Calculated properties

## NiSc2O (space group R3m, no. 160)
r2SCAN results
lowest zone-centre optic mode frequency (negative when imaginary): 143.1 cm⁻¹